Q: What does r²SCAN+D3(BJ) give for BaCaLaN2 [P2/m]?
A: The average distance from Ca to its 3 nearest neighbors is 2.446 angstrom and the average distance from Ba to its 3 nearest neighbors is 2.712 angstrom.